{"formula": "Ga6AsSb5", "sg": "Pmm2", "xc": "PET-OMat-S (machine-learned potential)", "ΔEf [eV per atom]": -0.16}
{"formula": "rhombohedral TlRhS2", "sg": "R3m, rhombohedral", "xc": "BEEF-vdW", "ΔEf [eV per atom]": -0.45}
{"formula": "tetragonal Ru8Ag", "sg": "I4/mmm, tetragonal", "xc": "r²SCAN", "remark": "doubtful: it includes the strain energy of another functional's geometry", "ΔEf [eV per atom]": 0.51}
{"formula": "MnNiGa", "sg": "P63/mmc", "xc": "MACE-MPA-0 (machine-learned potential)", "ΔEf [eV per atom]": -0.28}